crystal, case, method, remark, result
β-SiC, W replacing C, r2SCAN, the spin is unsure, number of unpaired electrons (q = +4) 0.0; number of unpaired electrons (q = +2) 0.0; number of unpaired electrons (q = +1) 1
bare W(110) versus amorphous Si3N4 with 4.3 NH2 and 4.3 NH per nm², "initial uptake of bis(ethylbenzene)molybdenum after the inhibitor aniline (100 Pa; a full layer wherever it stays), precursor at 10 Pa", transition-state theory on rev-vdW-DF2//r²SCAN+rVV10 (no better than guessing on published processes), "this method missed its lab check on sticking probabilities; first steps on ideal surfaces, not a film's selectivity; one patch of a glass that a learned potential made; the slab has a lower form; this approach missed its lab check on selectivity; uptake on Si3N4 is rough; uptake on W(110) may be too high", log10 of the uptake selectivity for W(110) over Si3N4 (ratio of rates) at 150 °C 19.3; log10 of the uptake selectivity for W(110) over Si3N4 (ratio of rates) at 250 °C 16.9; log10 of the uptake selectivity for W(110) over Si3N4 (ratio of rates) at 350 °C 15.1